According to r²SCAN+rVV10, a Cl atom (bonded to Ta; Cl-Ta 2.26 Å) of intact adsorbed TaCl5 on α-cristobalite SiO2(101) surface with 2.4 OSi(CH3)3 and 2.4 OH groups per nm² (θ = 0.61 nm⁻²) (remark: one of several forms of this termination) has a height above the topmost non-hydrogen atom of the adsorbate-free surface of 0.8 Å. At the r²SCAN+rVV10 level, GeH4 adsorbed on Si(100)-(2×1), with one H on each dimer atom (1.18 nm² cell) shows a change in the cell's dipole moment on adsorption (positive if its positive end points outward) of 0.01 e Å, a zero-point energy correction to the adsorption energy of 0.03 eV and a harmonic ΔS of adsorption at 250 °C and 1 bar of -113 J/(mol K). At the PBEsol level, Rh adatom (single) on Rh(111), top layer Rh_3Ag in composition (remark: functionals disagree on its spin; the added element's arrangement is assumed) shows a shortest interatomic distance to Rh at the equilibrium adsorption site (lowest in energy) of 2.46 Å, an adatom z coordinate at its ground-state site, with the clean surface's topmost atom at z = 0 of 1.57 Å, a Bader charge at the lowest-energy site of -0.01 e and an absolute value of the Hirshfeld-projected spin moment on the adatom, most stable site of 0.00 μ_B. According to PBEsol on HSE06 geometries, a complex of a N vacancy and Ge substituting for Si (V_N–Ge_Si) in β-Si3N4 (charge 0, spin 1/2, on the N site with 3 Si at a mean 1.73 Å, about Cs symmetry, nucleus: Si with 3 N at 1.72 to 1.74 Å, with the most spin) has an atomic spin population (Voronoi partitioning) of 0.281 electrons.